Computed values

ScGa3Al2N6 (Cm, No. 8); DFT-PBE; average electron effective mass 0.24 m_e
Lu2InN3 (Immm, No. 71); DFT-PBE; average electron effective mass 0.37 m_e
calcium bromide chloride (P2/m, No. 10); DFT-PBEsol; average electron effective mass 0.64 m_e
TiSiN2O (Cc, No. 9), P = 8 GPa; DFT (r2SCAN) (remark: doubtful); average electron effective mass 2.40 m_e
InLu3O6 (Pm, No. 6); DFT-PBE; average electron effective mass 0.36 m_e
MgCd3S2Se2 (Amm2), -1.2% biaxial strain in the (010) plane; revPBE+D3(BJ); average electron effective mass 0.14 m_e
PbHgSSe (P3m1, No. 156); DFT-PBE (remark: doubtful: the gap is so narrow that the bands may be inverted); average electron effective mass 0.09 m_e
In3Ga2AlP6 (Cm, No. 8), same cell size and shape as In3Ga2AlAs6; PBEsol+D3(BJ) (remark: doubtful: the gap is so narrow that the bands may be inverted); average electron effective mass 0.03 m_e
rhombohedral BTO, +1.6% strain along [0001], no Poisson relaxation; DFT-PBE; average electron effective mass 1.90 m_e; vs observed: unstrained BaTiO3 (P4mm): electron mass 6.5 m_e
KBiHf2O6 (I-42m, No. 121); r2SCAN+rVV10; average electron effective mass 0.47 m_e
Mg2SnSiN4 (I-4, No. 82); DFT-PBEsol; average electron effective mass 0.26 m_e
ordered GeTe0.5Se0.5, atomically thin sheet; RPBE; average electron effective mass 0.11 m_e
MgZn2O3 (Imm2, No. 44), P = 15 GPa; DFT (r2SCAN); average electron effective mass 0.28 m_e
BaSrHf2O6 (P4/mmm, No. 123), ε_[001] = +2.4%, uniaxial; DFT-PBEsol; average electron effective mass 0.46 m_e
ordered Ga0.5Al0.5As (Cm, No. 8), ε_[100] = -0.8%, uniaxial; PW91; average electron effective mass 0.07 m_e
Sr2TiPbO6 (P4/mmm); DFT-PBE; average electron effective mass 0.22 m_e
MgZnSiO4 (C2/m, No. 12); GLLB-SC; average electron effective mass 0.43 m_e
Ba2SnZrO6 (P4/mmm); DFT-PBEsol; average electron effective mass 0.31 m_e
ordered GaTe0.25Se0.75 (P3m1, No. 156); PBE+D3(BJ); average electron effective mass 0.09 m_e
GeSiO4 (C2), +1.6% biaxial strain in the (001) plane, other dimensions held; DFT-PBE; average electron effective mass 0.60 m_e
La2TiGaO6 (R-3, No. 148); DFT-PBE (remark: doubtful: the gap is so narrow that the bands may be inverted); average electron effective mass 1.92 m_e
HfZr2SiO8 (I-4, No. 82), same cell size and shape as HfZr2TiO8; DFT-PBE (remark: doubtful); average electron effective mass 4.00 m_e
InGa2B3N6 (P3m1, No. 156), P = 4.5 GPa; DFT (r2SCAN); average electron effective mass 0.54 m_e
SnSSe, atomically thin sheet, +1.5% in-plane uniaxial strain perpendicular to the shortest lattice vector; rev-vdW-DF2; average electron effective mass 0.36 m_e